With PET-OMAD-S (machine-learned potential), we obtain for HgPbSSe [#156] a minimum optical phonon frequency ω_min at the Γ point (imaginary modes negative) of 10.25 cm⁻¹.